When MAX-phase Hf2AlC (element: Al) is calculated with r²SCAN, harmonic, the r2SCAN rms vibrational amplitude of Al per Cartesian direction at 298 K is 0.102 angstrom.